Simulation summary

crystal  symmetry  system  method  result
Pb2GeSn  P3m1  -  DFT (r2SCAN)  minimum optical phonon frequency ω_min at the Γ point (imaginary modes negative) 20.28 cm-1
MgHg3S2Te2  Pm  +0.8% biaxial strain in the (001) plane  DFT-PBEsol  minimum optical phonon frequency ω_min at the Γ point (imaginary modes negative) 15.94 cm-1
α-PbO  P4/nmm  -1.5% biaxial strain in the (110) plane  r²SCAN+rVV10  minimum optical phonon frequency ω_min at the Γ point (imaginary modes negative) 86.55 cm-1
MgTiPt6  P4/mmm  -  DFT-PBEsol  minimum optical phonon frequency ω_min at the Γ point (imaginary modes negative) 90.87 cm-1; phonon contribution to the basal-plane electrical resistivity at 300 K 16.33 μΩ-cm; ρ_ph(300 K) along c 19.95 μΩ-cm; λ 0.287; electronic MFP λ_e (T = 300 K) 7.375 nm